Computed values

amorphous InGaZnO4, Zn atom (bonded to 5 O; 1.93 Å from the defect) at an O vacancy (charge +2; the missing O was bonded to 1 Ga and 2 Zn; nearest metals Zn at 1.9 Å, Ga at 2.1 Å, Zn at 2.6 Å, Zn at 2.8 Å and Zn at 3.3 Å) by LAK on r²SCAN geometries (remark: such values missed their lab check; a learned potential made the glass) → quadrupole coupling C_Q of ⁶⁷Zn 19.4 MHz